Calculated properties

Calculations on Ru₄WV₅ [P4/mmm] with r2SCAN yield a lightness (L*) of 82, a CIELAB a* of 1, a CIELAB b* (+ yellow, − blue) of -2 and a chroma C* of 2.
Calculations on Ag₆TlF₁₂ [R3̄] with HSE06 yield a calculated energy band gap of 0.34 eV.
Calculations on V₂EuO₂F₈ [P1̄] with HSE06 yield a calculated direct band gap of 0.17 eV.
With r2SCAN, we obtain for Hg₂YKF₈ [Pmmm] an electron effective mass m* of 0.57 mₑ.
With r2SCAN, we obtain for ordered Pd₂Ge₀.₅Si₀.₅ [Pnma] a number of electrons in occupied 3p states per Si atom of 2.7 and a normalized first moment of the occupied Si 3p projected density of states about EF of -4.68 eV.
With r2SCAN+rVV10, we obtain for Ba₃AsS [P2₁/m] a number of electrons in occupied 3p states per S atom of 5.5 and a normalized first moment of the occupied S 3p projected density of states about EF of -3.49 eV.
Calculations on the 119Sn nuclear gamma resonance (NGR) spectrum of Sn₄Rh₃NiLa₂ [P4̄m2] with r2SCAN yield a site-averaged isomer shift δIS (CaSnO₃ or SnO₂ reference) of 1.67 mm/s.
Calculations on PtNi₆ [C2/m] with r2SCAN yield a NN Ni–Ni separation of 2.44 Å and a Ni–Pt nearest-neighbor distance of 2.57 Å.
Calculations on C₁₂H₁₄N₂O [P2₁] with r2SCAN+rVV10 shifted to the HSE06 gap yield a refractive index (589 nm, 34° from c) of 1.64, a refractive index nb at 589 nm of 1.77 and a real part of the refractive index at 589 nm with the electric field 34° off the a axis of 1.78.
With r2SCAN, we obtain for eta-carbide Ni₂Mo₄C (remark: metallic, and in good metals electrons carry most of the heat) an electron thermal conductivity ke at 300 K (WF law) of 14 W m-1 K-1, a ratio of bulk modulus to shear modulus of 2.17, a longitudinal wave velocity of 6.97 km s⁻¹, a transverse sound velocity of 3.72 km s⁻¹, an average elastic wave velocity vm of 4.16 km s⁻¹, a Debye temperature of 531 K and a κph,min of 1.5 W m-1 K-1.
Calculations on MnGa₂S₄ (manganese gallium sulfide) [I4̄2m] with r2SCAN yield a maximum spin moment within an atomic sphere of 4.18 Bohr magnetons.
Calculations on SrMg3Rh [Pm-3m] with r2SCAN yield a calculated energy band gap of 0.00 eV.
Calculations on LaSb₂ (lanthanum diantimonide) [P2₁/c] with r2SCAN+rVV10 yield a La 5d projected DOS at the Fermi level (states/eV per La atom) of 0.036, a La 4f projected DOS at the Fermi level (states/eV per La atom) of 0.005, a Sb 5s projected DOS at the Fermi level (states/eV per Sb atom) of 0.002 and a Sb 5p projected DOS at the Fermi level (states/eV per Sb atom) of 0.018.
With r2SCAN, we obtain for IrRhNi [Imm2] a C11 of 507 GPa, a C12 of 224 GPa, a C13 of 161 GPa, a C22 of 420 GPa, a C23 of 226 GPa and a C33 of 523 GPa.
With HSE06, we obtain for ScPt6Sb [P4/mmm] a calculated Eg (with SOC) of 0.00 eV.
With r2SCAN+rVV10, we obtain for C₁₀H₁₈N₄O₃ [Cmcm] a H–O nearest-neighbor distance of 0.98 Å, a C–H nearest-neighbor distance of 1.09 Å, a C–N nearest-neighbor distance of 1.32 Å and a NN C–C separation of 1.41 Å.
Calculations on GaNi₂Mg₆ [Immm] with r2SCAN yield a Re(ε) at 633 nm of -12 and an ε″(633 nm) of 23.
With r2SCAN, we obtain for Au₂NiLa [Cmcm] a number of electrons in occupied 5d states per Au atom of 9.6 and a normalized first moment of the occupied Au 5d projected density of states about EF of -4.74 eV.
With r2SCAN, we obtain for NbIn [I4/mmm] a ⟨ε2^inter⟩ (800–2500 nm) of 26.
With r2SCAN, we obtain for Sn₂IrY [Cmcm] a ΔHf of -0.69 eV atom⁻¹.
With r2SCAN, we obtain for AlIr₂Co₂Ti₂Mg [P4̄m2] an absolute local spin moment on Co including SOC of 1.27 Bohr magnetons.
With r2SCAN+rVV10, we obtain for C₁₀H₁₇NO₅S [C2] an energy offset between the first and second valence bands of 0.07 eV.
Calculations on SrGa2GeO6 [C2/c] with r2SCAN yield a volume per atom of 14.2 A^3/atom.
Calculations on GaPt₃Ca₂Ge₄ [P4̄m2] with r2SCAN yield a bare conduction-electron plasma energy Ep of 5.12 eV, a minimum principal-axis bare plasma energy ħω_p,min of 3.92 eV, a lowest plasmon energy of 14.26 eV, a quasi-static Q_LSPR (−ε1/ε2) at 633 nm of 0.30, a solar absorptivity of the opaque material of 39 % and a T_vis of a 10 nm film of 32 %.
With r2SCAN, we obtain for NbSbO4 [Cm] a number of electrons in occupied 4d states per Nb atom of 2.5, a centroid of the occupied Nb 4d PDOS (E_VBM = 0) of -4.18 eV, a number of electrons in occupied 5s states per Sb atom of 1.6, a centroid of the occupied Sb 5s PDOS (E_VBM = 0) of -5.83 eV, a number of electrons in occupied 5p states per Sb atom of 1.4 and a centroid of the occupied Sb 5p PDOS (E_VBM = 0) of -3.50 eV.
With HSE06, we obtain for InPtF₆ [C2/m] a calculated direct band gap of 3.27 eV.
Calculations on chalcopyrite ZnSiSb₂ with r2SCAN+rVV10 shifted to the HSE06 gap yield a long-wavelength refractive index of 3.62, a high-frequency dielectric constant of 13.1, a n at 589 nm of 5.30, an optical anisotropy Δn in the long-wavelength limit of 0.031, a Δn(589 nm) of 0.136 and an energy at which direct absorption first reaches 1 per micrometre of 1.51 eV.
Calculations on InPS₄ [C2/m] with r2SCAN+rVV10 yield a C11 of 84.9 GPa, a C12 of 30.4 GPa, a C13 of 13.2 GPa, a C22 of 56.2 GPa, a C23 of 13.0 GPa and a C33 of 26.5 GPa.
With r2SCAN, we obtain for Pt₂YSi [Pnma] a bare conduction-electron plasma energy Ep of 2.88 eV, a minimum principal-axis bare plasma energy ħω_p,min of 2.33 eV, a lowest plasmon energy of 18.06 eV, a solar absorptivity of the opaque material of 49 %, a T_vis of a 10 nm film of 23 % and a spectral extent of optical hyperbolicity of 0.00 eV.
Calculations on GaBiBaO₄ [P2₁/m] with HSE06 yield a calculated energy band gap of 4.12 eV.
With r2SCAN, we obtain for SrYO₄B [Pnma] a C11 of 192 GPa, a C12 of 77.3 GPa, a C13 of 74.7 GPa, a C22 of 153 GPa, a C23 of 56.4 GPa and a C33 of 169 GPa.
Calculations on Zn₃Pt₂Ir [Cmmm] with r2SCAN yield an ε2 at 3 eV excluding the intraband (Drude) term of 12 and an ε2 at 5 eV excluding the intraband (Drude) term of 6.0.